Simulation summary

HSE06+D3 run on As4Te3S3 [Cm] (remark: doubtful) finished: electron effective mass m* = 0.27 m0